First-principles data

Crystal, Symmetry, System, Functional, Bulk modulus B [GPa], measured
tetragonal Ta2WRu, "P4/mmm, no. 123", -, GGA-PBEsol, 271, -
monoclinic YIn2Cu3O6, "C2/m, no. 12", -, PET-OMAD-S (machine-learned potential), 128, -
tetragonal YNi2Si2, "I4/mmm, no. 139", -, GGA-PBEsol, 148, -
delafossite CuInO2, -, -, GGA-PBE, 120, -
Cd2ZnS3, I-4m2, -, GGA-PBEsol, 67, -
RbICl2, R-3m, -, PET-OMat-S (machine-learned potential), 9, -
hexagonal AlTi, "P63/mmc, no. 194", -, MACE-MPA-0 (machine-learned potential), 117, "AlTi (γ, P4/mmm): bulk modulus = 111 GPa"
hexagonal RbSnAs, "P63mc, no. 186", -, LDA, 31, -
tetragonal VZrTi2N4, "P4/mmm, no. 123", -, GGA-PBEsol, 282, -
tetragonal MgZn2Se3, "I-4m2, no. 119", -, GGA-PBEsol, 59, -
CuAu-ordered Ga0.5Al0.5As, "P-4m2, no. 115", -, GGA-PBEsol, 71, -
CaCl2-type CaBr2, "Pnnm, no. 58", -, GGA-PBEsol, 21, -
tetragonal Hf2TiTaN4, "I-4m2, no. 119", -, GGA-PBEsol, 303, -
trigonal HfZr2CN2, "P3m1, no. 156", -, GGA-PBEsol, 262, -
tetragonal TiTaNbC3, "I4mm, no. 107", -, MACE-MPA-0 (machine-learned potential), 323, -
hexagonal InI, "P63/mmc, no. 194", in the LaI lattice, MACE-MPA-0 (machine-learned potential), 26, -
9R Li, -, -, PET-OMAD-S (machine-learned potential), 13, Li (Im-3m): bulk modulus = 12.1 GPa
rhombohedral TaSiC2, "R-3m, no. 166", -, GGA-PBEsol, 292, -
half-Heusler NbCoSb, -, -, GGA-PBEsol, 175, -
monoclinic ordered CdSe0.5S0.5, "Cm, no. 8", -, PET-OMAD-S (machine-learned potential), 55, -
hexagonal BaAlGa, "P-6m2, no. 187", -, r²SCAN, 40, -
hexagonal SiC, "P-6m2, no. 187", -, GGA-PBEsol, 200, SiC (phase not stated): bulk modulus = 220 GPa (approximate)
face-centered cubic Tc, -, -, GGA-PBEsol, 326, Tc (P63/mmc): bulk modulus = 281 GPa
B3N2As, I-4m2, -, GGA-PBEsol, 256, -